Task: estimate the hybrid DFT (HSE06) result for Ag2SnAsSe4 (space group P1) (remark: doubtful: the cell's symmetry or starting geometry may have kept it from a lower structure).
Answer: density of states N(E) averaged over approximately EF ± 0.4 eV 0.338 states/eV per atom

Task: estimate the hybrid DFT (HSE06) result for the (100) surface of Cd2SnSiAs4 (space group I-4) (14.9 Å film).
Answer: average nearest-neighbor distance 2.478 Å, film thickness (nucleus to nucleus) 15.02 Å and shortest interatomic distance d_min 2.342 Å